DFT results

Calculations on tetragonal Mo<sub>2</sub>La<sub>2</sub>O<sub>7</sub> [#141] with HISS yield a largest spin moment on one atom of 1.371 μB.

Calculations on monoclinic MnTiS<sub>4</sub> [#10] with hybrid DFT (HSE06) yield a largest spin moment on one atom of 3.353 μB.

With DFT (r2SCAN), we obtain for the Zr<sub>Al</sub> defect (site 1 of 2) in monoclinic Al<sub>4</sub>SrO<sub>7</sub> [#15] (1/8 substitution) (remark: doubtful: differences from other cells or methods may come from unequal k-meshes, smearings or other settings) a largest spin moment on one atom of 0.271 μB.

Calculations on Ag substituting for Cd (next to 4 S) in Mg2Cd3S4Te [I-4m2] (1 in 15) with DD-r2SCANH yield a largest spin moment on one atom of 0.149 μB.

With DFT (r2SCAN), we obtain for the Ti<sub>Ta</sub> defect in triclinic Ta<sub>2</sub>CuO<sub>6</sub> [#2] (1/8 substitution) (remark: not the ground state; doubtful: the cell may not be fully relaxed) a largest spin moment on one atom of 0.599 μB.

Calculations on tetragonal MnCd<sub>4</sub>Se<sub>4</sub>Te [#82] with HLE16 yield a largest spin moment on one atom of 4.560 μB.

Calculations on a neutral Al-on-Nb antisite in Nb6MnAl [Pm-3] (32-atom cell) with DFT (PBEsol) (remark: doubtful) yield a largest spin moment on one atom of 0.261 μB.

Calculations on the neutral V<sub>F</sub> defect (site 3 of 3) in monoclinic AgFeKF<sub>6</sub> [#5] (supercell size: 27 atoms) with hybrid DFT (HSE06) yield a largest spin moment on one atom of 4.208 μB.

Calculations on the neutral V<sub>Sn</sub> defect in orthorhombic SnSi<sub>11</sub> [#21] (supercell size: 48 atoms) with DFT (LDA) yield a largest spin moment on one atom of 0.000 μB.

With PBEsol+SOC, we obtain for tetragonal FeTlK<sub>2</sub>O<sub>4</sub> [#82] (remark: not the ground state) a largest spin moment on one atom of 3.755 μB and a largest orbital moment on one atom, in size of 0.011 μB.

With DFT (LDA), we obtain for a tetragonal AuPd<sub>3</sub>Fe<sub>2</sub>(110) slab [#123] (5.8 Å thick film) a largest spin moment on one atom of 3.287 μB.

With BEEF-vdW, we obtain for triclinic ordered VPtS<sub>1.5</sub>Se<sub>2.5</sub> [#1] a largest spin moment on one atom of 1.124 μB.